{"compound": "Y4CN", "space_group": "Imma", "method": "DFT (PBEsol)", "Θ_D (elastic) [K]": 352.4}
{"compound": "RuFe5Ti3Ge3", "space_group": "Imm2, #44", "method": "DFT (PBEsol)", "Θ_D (elastic) [K]": 566.3}
{"compound": "SnPt3Te8", "space_group": "P-3m1", "method": "MACE-MPA-0 (machine-learned potential)", "Θ_D (elastic) [K]": 186.4}
{"compound": "RuMoTi2Sr4O12", "space_group": "I4/mmm, #139", "method": "HSE12s", "Θ_D (elastic) [K]": 625.1}
{"compound": "AlGaMgSeS2Te", "space_group": "P1, #1", "method": "HSE06 hybrid DFT", "Θ_D (elastic) [K]": 270.7}
{"compound": "Ag2LiPSe4", "space_group": "I-42m, #121", "method": "PET-OMAD-S (machine-learned potential)", "Θ_D (elastic) [K]": 176.8}
{"compound": "Ag2SbTe2Se", "space_group": "Cmc2_1, #36", "method": "DFT (PBEsol)", "Θ_D (elastic) [K]": 87.97}
{"compound": "Mn3Si4", "space_group": "I4/mmm", "method": "DFT (PBEsol)", "Θ_D (elastic) [K]": 632.2, "spin polarisation in the vicinity of the Fermi level [%]": -31.55}
{"compound": "CoTiGe", "space_group": "Pnma, #62", "method": "PET-OMat-S (machine-learned potential)", "Θ_D (elastic) [K]": 442.7}
{"compound": "CdPb2SnS4", "space_group": "P4/mmm, #123", "method": "PET-MAD-S 1.6 (machine-learned potential)", "Θ_D (elastic) [K]": 238.9}
{"compound": "BeLiNaGeSe4", "space_group": "I-4, #82", "method": "DFT (PBEsol)", "Θ_D (elastic) [K]": 220.1}
{"compound": "ZnCdMgSe3", "space_group": "P6_3mc, #186", "method": "DFT (PBEsol)", "Θ_D (elastic) [K]": 217.2}
{"compound": "GaBaGeSb3", "space_group": "P2_1/m, #11", "method": "PET-OMat-S (machine-learned potential)", "Θ_D (elastic) [K]": 163.7}
{"compound": "AuRu3Ir4Ca4", "space_group": "P2/m, #10", "method": "r2SCAN meta-GGA", "Θ_D (elastic) [K]": 268.4}
{"compound": "AuCaSrP", "space_group": "Cm, #8", "method": "HSE06 hybrid DFT", "Θ_D (elastic) [K]": 166.7}
{"compound": "Fr2PoCl4Br2", "space_group": "I4/mmm, #139", "method": "DFT (PBEsol)", "Θ_D (elastic) [K]": 108.8}